According to DFT-r2SCAN, Cu3MgLa3 [No. 63] has an average Bader volume per La atom of 26.4 Å3, an average Bader volume per Mg atom of 13.4 Å3 and an average Bader volume per Cu atom of 25.5 Å3.
At the DFT-r2SCAN level, Pt2Mg4CaSr [No. 38] shows an average Bader volume per Sr atom of 21.1 Å3, an average Bader volume per Ca atom of 16.4 Å3, an average Bader volume per Mg atom of 13.4 Å3 and an average Bader volume per Pt atom of 49.6 Å3.